In2TiF6 (space group No. 164), [1-100] axis strained uniaxially by +1.6% by N12-SX → computed smallest direct gap 3.883 eV
Pd6Ni (space group No. 12) by DFT-PBEsol → magnetic moment 0.4 μB per atom